When the point defect H_Se in gamma-InSe (lattice site of multiplicity 3 and Wyckoff letter a, bonded to 3 In, bond lengths averaging 2.65 Å) is calculated with hybrid DFT (HSE06), the minimum H–In interatomic distance in charge state +1 is 2.03 angstrom and the H displacement from the ideal lattice site, charge state +1 is 1.02 angstrom.